Q: What does optB88-vdW//r2SCAN+rVV10 give for the reaction Ru(EtCp)(dmpd) → C14H19Ru* + H* (by C-H scission; Ru(EtCp)(dmpd) = (2,4-dimethylpentadienyl)(ethylcyclopentadienyl)ruthenium) at a full inhibitor layer of pyridine (bound by pyridine → pyridine*; 2.5 per nm²), less one molecule per cell, on bare Ru(0001) surface (simulation cell cross-section 1.57 nm²) (remark: not checked against measurements; an unconfirmed saddle)?
A: The transition-state energy (relative to the separated reactants) is -0.75 eV, the activation barrier (from the adsorbed state) is 0.38 eV and the shift of the transition-state energy by the inhibitor (inhibited less uninhibited surface, each at its best site) is 0.29 eV.